With r2SCAN+rVV10//rev-vdW-DF2, we obtain for CH2CHCH2* → CH2CHCH* + H* on Si-terminated CoSi2(111) with 16.1 Si/nm² preadsorbed (1.12 nm² cell) (remark: the same calculation in rev-vdW-DF2 missed its lab check on clean surfaces' barriers) an activation barrier from the adsorbed reactant of 1.60 eV and a reverse activation barrier from the separately adsorbed products of 1.42 eV.
Calculations on hfac* → CF2C(O)CHC(CF3)O* + F* on the Cu(111) surface (hfac: hexafluoroacetylacetonate) with RPBE//rev-vdW-DF2 yield an activation barrier from the adsorbed reactant of 1.33 eV.
Calculations on the reaction Al(C2H5)3* → Al(C2H5)2* + C2H5* on Al/Ni-terminated NiAl(110) precovered with 4.3 CO per nm² (0.94 nm² cell) with RPBE//rev-vdW-DF2 (remark: it may split as it lands; the reactant is unbound in this method, so this means little) yield an activation barrier from the adsorbed reactant of 0.11 eV.
With r2SCAN+rVV10//rev-vdW-DF2, we obtain for SiH3CH3* → CH3* + SiH3* on the Si-terminated ZrSi2(021) surface (c < a < b) (remark: the same calculation in rev-vdW-DF2 missed its lab check) an activation barrier from the adsorbed reactant of 1.05 eV and an energy of the transition state relative to the gas-phase reactant of 0.58 eV.
With r2SCAN+rVV10//rev-vdW-DF2, we obtain for the reaction TiNCl2* → TiNCl* + Cl* on N/Ti-terminated TiN(100) (remark: the same calculation in rev-vdW-DF2 missed its lab check) an activation barrier from the adsorbed reactant of 1.57 eV.
Calculations on C54-TiSi2(111), Si-terminated: cyclo[CH(SiH)CHCHCHCH]* → cyclo[CH(Si)CHCHCHCH]* + H* with RPBE//rev-vdW-DF2 yield an activation barrier from the adsorbed reactant of 0.52 eV.
With r2SCAN+rVV10//rev-vdW-DF2, we obtain for the reaction Al(CH3)2(Cp)* → Al(CH3)(Cp)* + CH3* on Al-terminated γ-TiAl(110) (remark: the same calculation in rev-vdW-DF2 missed its lab check; the saddle has no imaginary mode on a rigid slab; the slab's lower magnetic state isn't used) an activation barrier from the adsorbed reactant of 0.02 eV and an energy of the transition state relative to the gas-phase reactant of -1.27 eV.
With rev-vdW-DF2, we obtain for scission of surface-bound IrO(CH2CHCH2) into surface-bound IrO and CH2CHCH2 on Ir(211) (remark: this method missed its lab check) an activation barrier from the adsorbed reactant of 0.29 eV.
With rev-vdW-DF2, we obtain for the reaction cyclo[CCH(O)CHCHCHCH]* → cyclo[CCH(O)CCHCHCH]* + H* on Mo(111) (remark: this method missed its lab check) an activation barrier from the adsorbed reactant of 0.83 eV.
Calculations on the reaction SiC* → C* + Si* on Al/Rh-terminated RhAl(110) with r2SCAN+rVV10//rev-vdW-DF2 (remark: the same calculation in rev-vdW-DF2 missed its lab check; the saddle has no imaginary mode on a rigid slab) yield an activation barrier from the adsorbed reactant of 0.79 eV.
Calculations on CH3C(O)2CHC(CH3)O* dissociation to CH3C(O)2CHC(CH2)O* + H* at the (10-11) surface of ruthenium with rev-vdW-DF2 (remark: this method missed its lab check) yield an activation barrier from the adsorbed reactant of 0.28 eV.
With optB88-vdW//rev-vdW-DF2, we obtain for the reaction AlH(hfac)* → Al(hfac)* + H* on Al-terminated θ-CuAl2(001) (hfac: hexafluoroacetylacetonate) (remark: the same calculation in rev-vdW-DF2 missed its lab check; the saddle has no imaginary mode on a rigid slab) an activation barrier from the adsorbed reactant of 1.03 eV.
Calculations on F atom transfer from adsorbed NbF2 to the Si-terminated NbSi2(10-12) surface, leaving NbF* with r2SCAN+rVV10//rev-vdW-DF2 (remark: the same calculation in rev-vdW-DF2 missed its lab check; the surface itself rearranges; the saddle has no imaginary mode on a rigid slab) yield an activation barrier from the adsorbed reactant of 0.69 eV.
Calculations on the reaction Ni(iPr-dad)* → Ni(CH3CH(CH2)NCHCHNCH(CH3)CH3)* + H* on Ni-terminated δ-Ni2Si(100) (axes b < a < c) (iPr-dad: 1,4-diisopropyl-1,4-diazabutadiene) with RPBE//rev-vdW-DF2 yield an activation barrier from the adsorbed reactant of 1.46 eV.
With r2SCAN+rVV10//rev-vdW-DF2, we obtain for the reaction Ru(chd)(CO)* → Ru(chd)* + CO* on Al-terminated RuAl(100) (chd: 1,3-cyclohexadiene) (remark: the same calculation in rev-vdW-DF2 missed its lab check; the saddle has no imaginary mode on a rigid slab) an activation barrier from the adsorbed reactant of 1.76 eV.
Calculations on *SiClOH → *OH + *SiCl on the Si-terminated (110) facet of Mo3Si with rev-vdW-DF2 (remark: this method missed its lab check) yield an activation barrier from the adsorbed reactant of 0.42 eV.
With RPBE//rev-vdW-DF2, we obtain for CN_ad → C_ad + N_ad on Ni/Si-terminated NiSi(111) an activation barrier from the adsorbed reactant of 1.79 eV.
With RPBE//rev-vdW-DF2, we obtain for the reaction SiH3N(CH3)2* → SiH2N(CH3)2* + H* on Si-terminated tetragonal WSi2(112) (remark: the saddle has no imaginary mode on a rigid slab) an activation barrier from the adsorbed reactant of 0.39 eV and an energy of the transition state relative to the gas-phase reactant of 0.15 eV.
Calculations on CoH(PF3)2* dissociation to Co(PF3)2* + H* at the (0001) surface of cobalt with RPBE//rev-vdW-DF2 yield an activation barrier from the adsorbed reactant of 0.53 eV.
Calculations on the reaction CHOH* → CH* + OH* on Rh(211) with optB88-vdW//rev-vdW-DF2 (remark: the same calculation in rev-vdW-DF2 missed its lab check) yield an activation barrier from the adsorbed reactant of 0.98 eV.
With r2SCAN+rVV10//rev-vdW-DF2, we obtain for the reaction Al(C2H5)(acac)* → Al(acac)* + C2H5* on Al/Ir-terminated IrAl(110) (acac: acetylacetonate) (remark: the same calculation in rev-vdW-DF2 missed its lab check) an activation barrier from the adsorbed reactant of 0.83 eV.
With RPBE//rev-vdW-DF2, we obtain for I atom transfer from adsorbed TiI3 to the Al-terminated Al3Ti(110) surface, leaving TiI2* an activation barrier from the adsorbed reactant of 0.21 eV.
With RPBE//rev-vdW-DF2, we obtain for the reaction Ti(CH3)(Cp)* → Ti(CH3)* + (Cp)* on Si-terminated TiSi(210) (axes b < c < a) (remark: the saddle has no imaginary mode on a rigid slab; DFT didn't follow the whole path) an activation barrier from the adsorbed reactant of 1.85 eV.
With RPBE//rev-vdW-DF2, we obtain for SiH2CH3_ads → SiHCH3_ads + H_ads on silicon-terminated tetragonal MoSi2(112) (remark: the saddle has no imaginary mode on a rigid slab) an activation barrier from the adsorbed reactant of 0.48 eV.